* slab model of the orthorhombic Pca21 HfO2 (011) surface (free-standing, 12 cation layers), polarization along c, 1 F⁻ adsorbed on the positive surface and 1 O replaced by F on the negative surface per 37 Å² cell: r2SCAN+rVV10 (remark: not checked against measurements) mean M–(μ_2-F) bond distance on the face with negative bound charge 2.19 Å, mean net atomic charge from Bader analysis for fluorine bonded to 2 cations on the face at the negative end of the polarisation -0.78 e, mean M–(μ_2-O) bond distance on the face with negative bound charge 2.02 Å, mean net atomic charge from Bader analysis for oxygen bonded to 2 cations on the face at the negative end of the polarisation -1.27 e, mean M–(μ_3-O) bond distance on the face with negative bound charge 2.11 Å, mean net atomic charge from Bader analysis for oxygen bonded to 3 cations on the face at the negative end of the polarisation -1.31 e